compound, space group, theory, V/N [Å3/atom]
Mg3HfTaN5, P-1, HSEsol, 10.5
B4C3, R-3m, r²SCAN, 8.2
tetragonal Na4Li8Sn3Sb, I4/mmm, r²SCAN, 20.3
cubic NaLi2P, Fm-3m, r2SCAN+rVV10, 14.9
hexagonal InPb, P6_3/mmc, r²SCAN, 29.0
cubic Ba2CdTaO6, Fm-3m, r2SCAN+rVV10, 14.5
rhombohedral IrAlSi6, R-3, r²SCAN, 16.8
monoclinic Zn2InGaAs2S2, Pm, r²SCAN, 22.5
tetragonal W2CuAl4Si, P-4m2, r²SCAN, 14.1
tetragonal Li2Mn2GeAs, P4mm, r²SCAN, 17.0
LiNiCr(PO4)2, Pc, r2SCAN+U, 10.3
orthorhombic ordered Cd0.5Zn0.5O, Pmc2_1, HSE, 14.0
tetragonal WGe2, I4/mmm, r²SCAN, 15.1
tetragonal Re2IrGaGe4, P-4n2, r²SCAN, 15.4
rhombohedral SrNiO3, R32, r2SCAN+U+rVV10, 11.4
tetragonal ScTaCo2BiSb, I-4, r²SCAN, 18.3